Computed values

SnBr2 (Pnma, orthorhombic), neutral native bromine interstitial, 24-site supercell by r²SCAN+rVV10 => largest atomic shift in the host crystal 0.720 Å
CoPt (P-3m1, trigonal), (10-10)-oriented surface, 6.9 Å thick by GGA-PBEsol (remark: doubtful: the cells may differ in a second way, such as a distortion that only some of them made, so their differences needn't come from the stated change) => avg. NN distance rNN 2.465 Å, distance between the top and bottom atomic planes of the slab 4.950 Å, shortest nearest-neighbor distance 2.352 Å
Li2MgSnS4 (Pc, monoclinic) by SevenNet-0 (machine-learned potential) => mean atomic volume 23 Å^3/atom
Y3ScAg2 (P4/mmm) by mBEEF (remark: doubtful: it includes the strain energy of another functional's geometry) => E_f -0.3 eV per atom
Mg3Y3IrAgCu (P3, trigonal), neutral antisite iridium on the magnesium sublattice, 27-atom supercell, referenced to the pure elements by r²SCAN => formation energy E_f -0.3 eV
Sn2GeSi (P-6m2), In substituting for Si, 1 in 8 by HSE => near-Fermi-level density of states (DOS, window half-width ≈ 0.4 eV) 0.095 states/eV per atom
Na3LiMn2Br4Cl4 (Pm) by r²SCAN => mean atomic volume 25 Å^3/atom
NiZnAs (P4/nmm, tetragonal), neutral native nickel interstitial, 24-atom supercell, referenced to the pure elements by rev-vdW-DF2 (remark: doubtful: it includes the strain energy of another functional's geometry) => formation energy E_f 0.5 eV